| Crystal | Symmetry | lab value | Method | Remark | Formation energy [eV atom⁻¹] |
|---|---|---|---|---|---|
| Ag₂CuGeSe₂Te₂ | P1, no. 1 | - | DFT (PBEsol) | - | 0.0 |
| YRhH₆ | R3̄m, no. 166 | - | hybrid DFT (HSE06) | doubtful: it includes the strain energy of another functional's geometry | -0.5 |
| AgCu7 | R-3m | - | DFT (PBEsol) | - | 0.1 |
| Y2Zn2Cu | C2/m | - | hybrid DFT (HSE06) | - | -0.3 |
| aluminum telluride | I4₁md, no. 109 | Al2Te3 (phase not stated): formation enthalpy = -78 kcal/mol (298 K, combustion microbomb calorimetry) | PET-MAD-S 1.6+D3(BJ) (machine-learned potential) | - | -0.5 |
| MoSiC₂ | R3m, no. 160 | - | DFT (PBEsol) | - | 0.2 |
| ordered Sr₀.₅Ca₁.₅RhAgN | Fmmm, no. 69 | - | SevenNet-0 (machine-learned potential) | - | -0.5 |
| Rb₂PbS₂ | Ibam, no. 72 | - | DFT (r2SCAN) | - | -1.0 |
| YScGa2N4 | I-4m2 | - | PET-MAD-S 1.6 (machine-learned potential) | - | -1.1 |
| Ga₇N₂P₂Sb₃ | R3m, no. 160 | - | DFT (PBEsol) | - | 0.0 |
| ordered Cs₂NaSb₀.₅P₀.₅ | P6̄m2, no. 187 | - | PBEsol+D3(BJ) | - | -0.4 |
| Y₄Ir₇Pb₆ | Im3̄m, no. 229 | - | r2SCAN+SOC | - | -0.4 |
| La₄CuAg₂In | R3̄m, no. 166 | - | DFT (PBEsol) | - | -0.3 |
| NbP₆O₁₂ | R3̄, no. 148 | - | DFT (PBEsol) | - | -1.8 |
| Cu₂ScInS₄ | P222₁, no. 17 | - | optPBE-vdW | doubtful: it includes the strain energy of another functional's geometry | -0.9 |
| Ba2CdO3 | I4/mmm | - | DFT (PBEsol) | doubtful: two programs disagree under PBEsol | -2.1 |